r2SCAN+rVV10 gives orthorhombic BaIn2Se4 in Cccm an avg. Bader charge (Ba) of 1.50 e, an avg. Bader charge (In) of 1.13 e and an avg. Bader charge (Se) of -0.94 e.
r²SCAN gives monoclinic MnCo in Cm an avg. Bader charge (Mn) of 0.34 e and an avg. Bader charge (Co) of -0.34 e.
r2SCAN+rVV10 gives K3La2ScSe6 in C2/m an avg. Bader charge (K) of 0.80 e, an avg. Bader charge (La) of 1.85 e, an avg. Bader charge (Sc) of 1.84 e and an avg. Bader charge (Se) of -1.32 e.
r2SCAN+U gives Ba2Co(SeO3)2Cl2 in Pnnm an avg. Bader charge (Ba) of 1.66 e, an avg. Bader charge (Co) of 1.41 e, an avg. Bader charge (Se) of 2.02 e, an avg. Bader charge (Cl) of -0.77 e and an avg. Bader charge (O) of -1.21 e.
r²SCAN predicts that rhombohedral LaMgCu2 in R-3m has an avg. Bader charge (La) of 1.28 e, an avg. Bader charge (Mg) of 1.40 e and an avg. Bader charge (Cu) of -1.34 e.
r2SCAN+rVV10 predicts that monoclinic GaNb2Te4 in P2_1/c has an avg. Bader charge (Ga) of 0.03 e, an avg. Bader charge (Nb) of 1.11 e and an avg. Bader charge (Te) of -0.56 e.
r2SCAN+rVV10 gives hexagonal K6FeS4 in P6_3mc an avg. Bader charge (K) of 0.78 e, an avg. Bader charge (Fe) of 1.00 e and an avg. Bader charge (S) of -1.42 e.
r²SCAN gives tetragonal Nb5VW2 in I4/mmm an avg. Bader charge (Nb) of 0.27 e, an avg. Bader charge (V) of 0.28 e and an avg. Bader charge (W) of -0.80 e.